Simulation summary

AgMgAsO4 (space group I-4) was studied in r²SCAN, where its 298 K rms displacement ⟨u_c²⟩^(1/2) of silver atoms equals 0.174 angstrom, its rms displacement of Ag perpendicular to c at 298 K equals 0.130 angstrom, its 298 K rms displacement ⟨u_c²⟩^(1/2) of magnesium atoms equals 0.115 angstrom, its rms displacement of Mg perpendicular to c at 298 K equals 0.100 angstrom, its 298 K rms displacement ⟨u_c²⟩^(1/2) of arsenic atoms equals 0.103 angstrom and its rms displacement of As perpendicular to c at 298 K equals 0.095 angstrom.
Within r²SCAN, GaYSr$_2$S$_5$ (space group No. 36) is found to have a root-mean-square displacement of strontium atoms along a at 298 K of 0.087 angstrom, a root-mean-square displacement of strontium atoms along b at 298 K of 0.122 angstrom, a 298 K rms displacement ⟨u_c²⟩^(1/2) of strontium atoms of 0.109 angstrom, a root-mean-square displacement of yttrium atoms along a at 298 K of 0.078 angstrom, a root-mean-square displacement of yttrium atoms along b at 298 K of 0.094 angstrom and a 298 K rms displacement ⟨u_c²⟩^(1/2) of yttrium atoms of 0.095 angstrom.
Mg₂MnWO₆ (space group R3, No. 146) was studied in r2SCAN+U, where its 298 K rms displacement ⟨u_c²⟩^(1/2) of magnesium atoms equals 0.078 angstrom, its rms displacement of Mg perpendicular to c at 298 K equals 0.074 angstrom, its 298 K rms displacement ⟨u_c²⟩^(1/2) of manganese atoms equals 0.083 angstrom, its rms displacement of Mn perpendicular to c at 298 K equals 0.073 angstrom, its 298 K rms displacement ⟨u_c²⟩^(1/2) of tungsten atoms equals 0.057 angstrom and its rms displacement of W perpendicular to c at 298 K equals 0.057 angstrom.
ZnCu$_2$GeTe$_2$S$_2$ (space group No. 42) was studied in r²SCAN, where its root-mean-square displacement of germanium atoms along a at 298 K equals 0.099 angstrom, its root-mean-square displacement of germanium atoms along b at 298 K equals 0.091 angstrom, its 298 K rms displacement ⟨u_c²⟩^(1/2) of germanium atoms equals 0.090 angstrom, its root-mean-square displacement of tellurium atoms along a at 298 K equals 0.105 angstrom, its root-mean-square displacement of tellurium atoms along b at 298 K equals 0.095 angstrom and its 298 K rms displacement ⟨u_c²⟩^(1/2) of tellurium atoms equals 0.095 angstrom.
Ag2CdSiTeS3 (space group Cm) was studied in r²SCAN, where its root-mean-square displacement of silicon atoms along a at 298 K equals 0.103 angstrom, its root-mean-square displacement of silicon atoms along b at 298 K equals 0.102 angstrom, its 298 K rms displacement ⟨u_c²⟩^(1/2) of silicon atoms equals 0.105 angstrom, its root-mean-square displacement of tellurium atoms along a at 298 K equals 0.116 angstrom, its root-mean-square displacement of tellurium atoms along b at 298 K equals 0.153 angstrom and its 298 K rms displacement ⟨u_c²⟩^(1/2) of tellurium atoms equals 0.131 angstrom.
ordered Ga$_{0.5}$Al$_{0.5}$Sb$_{0.5}$As$_{0.5}$ (space group No. 160) was studied in r2SCAN+rVV10, where its 298 K rms displacement ⟨u_c²⟩^(1/2) of arsenic atoms equals 0.096 angstrom and its rms displacement of As perpendicular to c at 298 K equals 0.095 angstrom.
BeMgS$_2$ (space group No. 8) was studied in r²SCAN, where its root-mean-square displacement of magnesium atoms along a at 298 K equals 0.104 angstrom, its root-mean-square displacement of magnesium atoms along b at 298 K equals 0.101 angstrom, its 298 K rms displacement ⟨u_c²⟩^(1/2) of magnesium atoms equals 0.096 angstrom, its root-mean-square displacement of beryllium atoms along a at 298 K equals 0.095 angstrom, its root-mean-square displacement of beryllium atoms along b at 298 K equals 0.101 angstrom and its 298 K rms displacement ⟨u_c²⟩^(1/2) of beryllium atoms equals 0.096 angstrom.
Within r²SCAN, ZnAl2Se3S (space group P1) is found to have a root-mean-square displacement of zinc atoms along a at 298 K of 0.109 angstrom, a root-mean-square displacement of zinc atoms along b at 298 K of 0.108 angstrom, a 298 K rms displacement ⟨u_c²⟩^(1/2) of zinc atoms of 0.112 angstrom, a root-mean-square displacement of aluminum atoms along a at 298 K of 0.098 angstrom, a root-mean-square displacement of aluminum atoms along b at 298 K of 0.098 angstrom and a 298 K rms displacement ⟨u_c²⟩^(1/2) of aluminum atoms of 0.095 angstrom.